Calculated properties

formula  space group  system  method  off-diagonal fraction κ_OD/κ_L at 300 K (phonon Boltzmann transport, MLFF) [%]  four-phonon scattering rate normalized to the total rate for heat-carrying phonons at 300 K (BTE with MLP force constants) [%]  MLIP-BTE mean free path Λ_50 at 50% thermal conductivity accumulation at 300 K [nm]  MLIP lattice thermal conductivity in the a direction at 300 K from the phonon BTE [W/m-K]  MLIP-based phonon thermal conductivity in the b direction at 300 K from Boltzmann transport theory [W/m-K]  κ_ph ∥ c (300 K, BTE, ML potential) [W/m-K]
ordered IrSb₁.₅As₁.₅  No. 148  temperature: 300, grain: 50  Boltzmann equation in PET-MAD, on a structure that the potential relaxed and DFT didn't  1.39  3.0  194.8  13.23  13.23  14.43
Au₂NiO₄  No. 166  temperature: 300, grain: 50  Boltzmann equation in PET-OMat, on a structure that the potential relaxed and DFT didn't  7.20  20.2  18.7  4.36  4.36  1.89
Sn₂Ba₃O₇  No. 139  temperature: 300  Boltzmann equation in PET-MAD, on a structure that the potential relaxed and DFT didn't  5.77  7.0  28.7  6.47  6.47  3.50
Ga₂InN₃  No. 44  temperature: 300  Boltzmann equation in PET-MAD, on a structure that the potential relaxed and DFT didn't  0.00  5.0  193.6  96.66  64.88  71.30
Cu₃AgO₂  No. 214  temperature: 300  Boltzmann equation in PET-MAD, on a structure that the potential relaxed and DFT didn't  30.37  18.6  3.5  1.59  1.59  1.59
Co₂CuNaO₄  No. 164  temperature: 300  Boltzmann equation in PET-MAD, on a structure that the potential relaxed and DFT didn't  0.00  6.0  68.2  65.16  65.16  16.42
Be₈Pt₂Hf  No. 160  temperature: 300  Boltzmann equation in PET-MAD, on a structure that the potential relaxed and DFT didn't  4.26  6.1  51.6  5.47  5.47  4.95
HoS₂  No. 2  temperature: 300  Boltzmann equation in PET-OMat, on a structure that the potential relaxed and DFT didn't  3.15  9.2  25.8  3.40  3.97  2.89
K5CuO4  P21/c  temperature: 300  Boltzmann equation in PET-MAD, on a structure that the potential relaxed and DFT didn't  22.14  14.7  8.8  1.70  1.15  1.15
Ga₂CuPS₂  No. 119  temperature: 300  Boltzmann equation in PET-MAD, on a structure that the potential relaxed and DFT didn't  1.21  17.7  133.0  9.79  9.79  6.56
HfS₃ (hafnium trisulphide)  No. 11  temperature: 300  Boltzmann equation in PET-MAD, on a structure that the potential relaxed and DFT didn't  1.00  9.0  86.9  9.20  21.50  0.86
ordered ZnTe₀.₅Se₀.₅  No. 115  temperature: 300  Boltzmann equation in PET-MAD, on a structure that the potential relaxed and DFT didn't  0.40  14.1  192.5  15.64  15.64  15.07